Computed values

ferroelectric Pca2_1 Hf0.5Zr0.5O2(001) film sandwiched between W(110) electrodes under short-circuit conditions, 8 cation planes thick, ordered alloy, bcc W strained to fit the film, abrupt single-domain model, polarization counted from cubic fluorite, with 1/2 O removed for each outermost cation at its top interface, polarized toward the top interface, at the interface that the polarization points away from; r2SCAN+rVV10 (remark: not checked against measurements); area-normalised count of contacts from film hafnium to electrode tungsten 15.1 per nm²; shortest distance from a film hafnium atom to an electrode tungsten atom 2.94 Å; mean contact distance between the film's hafnium and the electrode's tungsten atoms 3.51 Å